Simulation summary

| crystal | space group | case | method | remark | result |
|---|---|---|---|---|---|
| single Zn impurity atom in densified SiO2 glass | - | mean of per-cell minimum-energy sites | r2SCAN+rVV10 on r2SCAN geometries | not checked against measurements; the glass is a bond-switching model | ε(0/2+) − E_v 2.73 eV |
| skutterudite IrP3 | Im-3 | - | RPBE//rev-vdW-DF2 | not checked against measurements | heat of formation at 298 K from solid iridium and black phosphorus, with harmonic phonons -0.663 eV atom⁻¹ |
| monoclinic HfO2 | P21/c | Cu_i center, M_tot = 1 μ_B at q = 0, M_tot = 0 μ_B at q = -1 | hybrid DFT (HSE06) | one charge is never the lowest (negative U); such barriers missed their lab check, and real ones can be far lower | Marcus activation energy for electron capture by the defect in charge state 0 0.00 eV |
| amorphous Ga-Zn oxide (Ga:Zn = 5:1) | - | O atom (bonded to 2 Ga and 1 Zn at 1.88 to 1.92 Å), defect-free, quenched sample 2 | DFT (r2SCAN) | such values missed their lab check; a learned potential made the glass | ¹⁷O quadrupolar coupling constant C_Q 3.91 MHz; electric-field-gradient (EFG) asymmetry η 0.73 |
| non-crystalline In-Zn oxide of metal composition In:Zn = 1:3 | - | O atom (neighbours Zn at 1.94 Å (which has 4 O), Zn at 1.98 Å (4 O), Zn at 1.99 Å (5 O), Zn at 2.15 Å (4 O); 3.55 Å from the defect) at an O vacancy (charge 0; the missing O was bonded to 4 Zn; nearest metals Zn at 1.5 Å, Zn at 1.9 Å, Zn at 2.2 Å, Zn at 2.3 Å and Zn at 3.3 Å) | r2SCAN ΔSCF | not checked against measurements; a learned potential made the glass; includes a lasting rearrangement of the glass | XPS chemical shift ΔE_b of the O 1s level relative to its mean in the defect-free film -0.19 eV |
| an adlayer of atomic N on Al/Ni-terminated NiAl(110) | - | 0.94 nm² cell | rev-vdW-DF2 | the surface itself rearranges | work function Φ at 6.4 nm⁻² 4.87 eV; average QTAIM (Bader) charge per adsorbate at 6.4 nm⁻² -1.85 e; work function Φ at 10.7 nm⁻² 4.84 eV; average QTAIM (Bader) charge per adsorbate at 10.7 nm⁻² -1.84 e |
| surface reaction RhCl(CO)2(ads) → RhCl(CO)(ads) + CO(ads) on NH-covered Rh(111) (6.0 NH per nm²) | - | simulation cell of 1.01 nm² in the surface plane | rev-vdW-DF2 | the layer rearranges into a higher form than its reference, and a lower one may exist | Rh-C bond length in the transition state (breaking bond) 2.60 Å; modulus of the imaginary harmonic frequency of the transition structure on a rigid slab 134 cm-1; net atomic Bader charges summed over the adsorbate in the transition state -0.71 e; zero-point energy correction to the forward activation energy -0.02 eV |
| amorphous phase of In-Ga-Zn-O with 2:1:2 cation stoichiometry | - | O atom (neighbours In at 2.09 Å (which has 5 O), In at 2.12 Å (4 O), In at 2.23 Å (6 O), In at 2.47 Å (7 O); 2.52 Å from the defect) at an O vacancy (charge 0; the missing O was bonded to 3 In; nearest metals In at 1.8 Å, In at 1.9 Å, In at 2.5 Å, In at 3.2 Å and Zn at 3.5 Å) | r2SCAN ΔSCF | not checked against measurements; a learned potential made the glass | XPS chemical shift ΔE_b of the O 1s level relative to its mean in the defect-free film 0.05 eV |
| bare Ru(0001) | - | pivalic acid adsorbed, 1.01 nm² cell | r2SCAN+rVV10 | - | molecular adsorption energy (negative if bound) -1.27 eV |
| rock salt AlN with Sc on 29.2% of the cation sites | - | stress-free, one quasi-random Al34Sc14N48 cell | r2SCAN+rVV10 | this method missed its lab check | energy above the wurtzite phase 127.6 meV per formula unit |
| H-covered Si(001)-2×1 | - | band of the bend of SiH bonded to B and two Si (mixed with the rock of BH2 bonded to two Si; the higher in wavenumber of 2 such; one mode per cell) at the reacting site after the step BH3(g) + H* → BH2* + H2(g) (at a surface Si atom), 2.4 nm² cell | r2SCAN+rVV10 | not checked against measurements; this method's intensities are noisy on Si and Ge, and weak ones by twofold or more; the product may have lower forms | I_IR per cell (E ⊥ surface) 0.0 km/mol |
| rearranged form of bare β-Ga2O3(010), after replacing 2.9 O per nm² by 2 Cl each | - | reaction O(surface) + 2 HCl(g) → 2 Cl(surface) + H2O(g), 1.37 nm² cell | rev-vdW-DF2//r2SCAN+rVV10 | not checked against measurements; a rebuilt layer, which a real surface needn't reach | mean ΔE_rxn from zero up to this coverage -2.10 eV; average reaction energy from 0.7 per nm² to this coverage -1.94 eV |
| NbAs | I41md | free-standing 0.59 nm thick (001) film, 4 atomic layers, unlike faces with the top one Nb-terminated, with 8.3 N atoms/nm² adsorbed in an ordered layer on the top face, 300 K, current along the more conductive in-plane <100> axis | DFT (r2SCAN) | not checked against measurements | Sharvin conductance per unit width 6.07 G₀/nm; conductance per unit cross-section in the ballistic limit 0.798 ×10¹⁵ S/m²; specific ballistic conductance (G/A) divided by its bulk value 15.8; conductivity ratio σ/σ_bulk assuming equal, constant relaxation times 11.8 |
| the gas-phase dissociative ionization e⁻ + InMeI2 → InMeI + I⁺ + 2 e⁻ | - | - | B2GP-PLYP-D3(BJ)//ωB97X-D3(BJ) | not checked against measurements | thermochemical onset at 0 K 13.12 eV |
| Sc5Pt9Si7 | P-6 | structure optimized with r2SCAN | hybrid DFT (HSE06) | - | ρλ along the a axis at constant λ 106 ×10⁻¹⁶ Ω m²; (ρ₀λ)_c, constant mean free path 42.6 ×10⁻¹⁶ Ω m²; product of bulk resistivity and electron mean free path ρ_0λ (constant λ, conductivity averaged over directions) 71.0 ×10⁻¹⁶ Ω m² |
| Al | Fm-3m | - | PBEsol on rescaled r2SCAN geometries | not checked against measurements | bulk ballistic G/A along [001] (T = 300 K) 1.55 ×10¹⁵ S/m² |